First-principles data

PuNi3 (Pm-3m)
functional: PBEsol
isotropic Poisson ratio (VRH): 0.369
longitudinal sound velocity v_l (polycrystalline): 4.169 km s⁻¹
transverse elastic wave velocity in the polycrystal: 1.900 km s⁻¹
elastic-constant Debye temperature T_D: 267.8 K